When VCrP (vanadium chromium phosphide) (space group #189) is calculated with DFT (r2SCAN), the PDOS(EF) of vanadium 3d orbitals per eV per atom of V is 1.19, the PDOS(EF) of chromium 3d orbitals per eV per atom of Cr is 0.79 and the PDOS(EF) of phosphorus 3p orbitals per eV per atom of P is 0.092.
We ran r2SCAN+U on FeGeO6Sr2 (space group #225) and found that its PDOS(EF) of strontium 4d orbitals per eV per atom of Sr is 0.014, its PDOS(EF) of iron 3d orbitals per eV per atom of Fe is 0.39, its PDOS(EF) of germanium 4s orbitals per eV per atom of Ge is 0.002, its PDOS(EF) of germanium 4p orbitals per eV per atom of Ge is 0.041 and its PDOS(EF) of oxygen 2p orbitals per eV per atom of O is 0.48.
We ran DFT (r2SCAN) on YZrW4 intermetallic (space group #216) and found that its PDOS(EF) of yttrium 4d orbitals per eV per atom of Y is 0.57, its PDOS(EF) of zirconium 4d orbitals per eV per atom of Zr is 0.95 and its PDOS(EF) of tungsten 5d orbitals per eV per atom of W is 0.52.
When Cr2Ni3O24P6Ti (space group #146) is calculated with r2SCAN+U, the PDOS(EF) of nickel 3d orbitals per eV per atom of Ni is 0.44, the PDOS(EF) of chromium 3d orbitals per eV per atom of Cr is 0.096, the PDOS(EF) of titanium 3d orbitals per eV per atom of Ti is 0.017, the PDOS(EF) of phosphorus 3p orbitals per eV per atom of P is 0.010 and the PDOS(EF) of oxygen 2p orbitals per eV per atom of O is 0.28.
When La2Zn4GaGe3 (lanthanum zinc gallium germanide) (space group #115) is calculated with DFT (r2SCAN), the PDOS(EF) of germanium 4p orbitals per eV per atom of Ge is 0.11.
When I2La2P (space group #164) is calculated with r2SCAN+rVV10, the PDOS(EF) of lanthanum 5d orbitals per eV per atom of La is 0.70, the PDOS(EF) of lanthanum 4f orbitals per eV per atom of La is 0.085, the PDOS(EF) of phosphorus 3p orbitals per eV per atom of P is 0.046 and the PDOS(EF) of iodine 5p orbitals per eV per atom of I is 0.047.
We ran DFT (r2SCAN) on ZrP (space group Fm-3m) and found that its PDOS(EF) of zirconium 4d orbitals per eV per atom of Zr is 0.73 and its PDOS(EF) of phosphorus 3p orbitals per eV per atom of P is 0.12.
We ran DFT (r2SCAN) on Ti2CoNiPt2Al2 (space group P-4m2) and found that its PDOS(EF) of titanium 3d orbitals per eV per atom of Ti is 0.70, its PDOS(EF) of cobalt 3d orbitals per eV per atom of Co is 0.13, its PDOS(EF) of nickel 3d orbitals per eV per atom of Ni is 0.87, its PDOS(EF) of platinum 5d orbitals per eV per atom of Pt is 0.25 and its PDOS(EF) of aluminum 3p orbitals per eV per atom of Al is 0.19.
We ran DFT (r2SCAN) on Ca4RhZn (space group C2/c) and found that its PDOS(EF) of calcium 3d orbitals per eV per atom of Ca is 0.45, its PDOS(EF) of rhodium 4d orbitals per eV per atom of Rh is 0.19 and its PDOS(EF) of zinc 3d orbitals per eV per atom of Zn is 0.004.
We ran DFT (r2SCAN) on orthorhombic C3Cr7 and found that its PDOS(EF) of chromium 3d orbitals per eV per atom of Cr is 0.88 and its PDOS(EF) of carbon 2p orbitals per eV per atom of C is 0.081.
When TaNbAuC (tantalum niobium gold carbide) (space group #160) is calculated with DFT (r2SCAN), the PDOS(EF) of tantalum 5d orbitals per eV per atom of Ta is 0.87, the PDOS(EF) of niobium 4d orbitals per eV per atom of Nb is 1.05, the PDOS(EF) of gold 5d orbitals per eV per atom of Au is 0.21 and the PDOS(EF) of carbon 2p orbitals per eV per atom of C is 0.12.
We ran DFT (r2SCAN) on Ti6RhTe2 (space group P-62m) and found that its PDOS(EF) of titanium 3d orbitals per eV per atom of Ti is 1.07, its PDOS(EF) of rhodium 4d orbitals per eV per atom of Rh is 0.25, its PDOS(EF) of tellurium 5s orbitals per eV per atom of Te is 0.007 and its PDOS(EF) of tellurium 5p orbitals per eV per atom of Te is 0.030.
We ran DFT (r2SCAN) on NiAu4Zn5 (space group P4/mmm) and found that its PDOS(EF) of nickel 3d orbitals per eV per atom of Ni is 0.63, its PDOS(EF) of gold 5d orbitals per eV per atom of Au is 0.059 and its PDOS(EF) of zinc 3d orbitals per eV per atom of Zn is 0.006.
We ran DFT (r2SCAN) on Li6CdTl5 (space group Immm) and found that its PDOS(EF) of cadmium 4d orbitals per eV per atom of Cd is 0.008, its PDOS(EF) of thallium 6s orbitals per eV per atom of Tl is 0.073 and its PDOS(EF) of thallium 6p orbitals per eV per atom of Tl is 0.56.
We ran DFT (r2SCAN) on BBiPt3 (space group #12) and found that its PDOS(EF) of platinum 5d orbitals per eV per atom of Pt is 0.35, its PDOS(EF) of boron 2p orbitals per eV per atom of B is 0.21, its PDOS(EF) of bismuth 6s orbitals per eV per atom of Bi is 0.047 and its PDOS(EF) of bismuth 6p orbitals per eV per atom of Bi is 0.52.
When CuMnSb2Se5 (space group #36) is calculated with r2SCAN+rVV10, the PDOS(EF) of copper 3d orbitals per eV per atom of Cu is 0.51, the PDOS(EF) of manganese 3d orbitals per eV per atom of Mn is 0.33, the PDOS(EF) of antimony 5s orbitals per eV per atom of Sb is 0.014, the PDOS(EF) of antimony 5p orbitals per eV per atom of Sb is 0.049 and the PDOS(EF) of selenium 4p orbitals per eV per atom of Se is 0.38.